DFT results

[optB88-vdW//r2SCAN+rVV10] bare (100) face of TiN, reaction [C6H4N3]* + MoO2Cl2 → Cl* + [C6H4N3]MoO2Cl* at a full inhibitor layer of benzotriazole (bound by benzotriazole → C6H4N3* + ½ H2; 5.0 per nm²), less one molecule per cell,, lateral cell area: 1.78 nm² (remark: not checked against measurements; an unconfirmed saddle; its electronic state is in doubt): activation barrier relative to the adsorbed state = 1.66 eV
[RPBE//r2SCAN+rVV10] SiO2(101) surface (α-cristobalite) bearing 4.9 OH/nm² as single silanols, reaction O-Si(OEt)3* → O-Si(OH)(OEt)2* + CH2=CH2 (alkene elimination; following O-H* + Si(OEt)4 → O-Si(OEt)3* + EtOH; the grafted Si is bonded to one O of the surface), 1.63 nm² slab cell (remark: not checked against measurements): energy barrier = 2.02 eV, activation energy of the reverse reaction starting from the adsorbed products = 1.61 eV